First-principles data

We ran HSE on ordered Cs0.25K0.25Na0.5ZnP in I4mm and found that its calculated band gap is 1.15 eV.
When Ta2W3Ga in Cmmm (fixed Ta2W3Sn cell) is calculated with r²SCAN, the average nearest-neighbor distance ⟨dNN⟩ is 2.794 Å and the mean distance between the gallium site and the 14 closest atoms is 2.992 Å.